Computed values

HSE predicts that the (101̄0) Eu₂PBr surface (R3̄m) (film 7.3 angstroms in thickness) has a total magnetic moment per atom of 3.5 Bohr magnetons per atom.

GGA-PBEsol gives MnCu₂Ni (P4/mmm) a total magnetic moment per atom of 1.1 Bohr magnetons per atom.

r²SCAN gives the (001) surface plane of potassium hexabromoosmate(IV) (C2/m) (film 17.8 angstroms in thickness) a total magnetic moment per atom of 0.2 Bohr magnetons per atom.

GGA-PBEsol predicts that the (010) PtNi₂Cu₃ surface (Cm) (film 3.9 angstroms in thickness) (remark: doubtful) has a total magnetic moment per atom of 0.2 Bohr magnetons per atom.